Calculated properties

| Compound | Space group | Case | Method | Remark | Result |
|---|---|---|---|---|---|
| ordered Cd<sub>0.5</sub>Hg<sub>0.5</sub>S<sub>0.5</sub>Te<sub>0.5</sub> | P3m1 | biaxial ε<sub>∥</sub> = -2%, (0001) plane | PW91 | - | energy relative to the unstrained cell 5.774 meV/atom; mean in-plane stress, positive in tension -1.524 GPa |
| CdSiCS | P3m1 | -0.5% uniaxial strain along [0001] | PBEsol | - | hole mass (harmonic mean over directions) 0.460 m_e; energy relative to the unstrained cell 0.398 meV/atom; uniaxial stress, positive in tension -1.517 GPa |
| YScInN<sub>3</sub> | C2/m | - | r2SCAN | - | mean electron effective mass 0.41 electron masses |
| Cd2SSe | - | sheet | PBE | doubtful | electron affinity 4.53 eV |
| cubic gallium(III) antimonide | - | biaxial ε<sub>∥</sub> = +3%, (001) plane | PW91 | - | energy relative to the unstrained cell 11.51 meV/atom; mean in-plane stress, positive in tension 2.095 GPa |
| beta-Cu2HgI4 | I-42m | +2.4% biaxial strain in the (100) plane, other dimensions held | PBEsol | - | mean electron effective mass 0.16 electron masses |
| MoNbRu<sub>2</sub> | I4/mmm | shear strain of +3.6% between the [001] and [110] directions | PBE | - | calculated band gap 0.00 eV |
| WAs | I4<sub>1</sub>md | - | revPBE | doubtful: it includes the strain energy of another functional's geometry | formation energy 0.24 eV per atom |
| WV<sub>3</sub>P<sub>4</sub> | P-3m1 | - | PET-MAD-S 1.6 (machine-learned potential) | without LO-TO splitting | highest zone-center phonon frequency 455 cm⁻¹ |
| KLaZr<sub>2</sub>O<sub>6</sub> | I-42m | biaxial ε<sub>∥</sub> = -0.8%, (001) plane | PBE | - | volume 14.0 Å³ per atom |
| NbTi<sub>3</sub>Si<sub>2</sub>Ge<sub>2</sub> | Pmm2 | biaxial ε<sub>∥</sub> = +1.6%, (001) plane | PBE | - | density of states within about 0.2 eV of the Fermi level 0.539 states/eV per atom |
| ordered Mg<sub>0.25</sub>Zn<sub>0.75</sub>O | P3m1 | - | r2SCAN | - | mean electron effective mass 0.24 electron masses |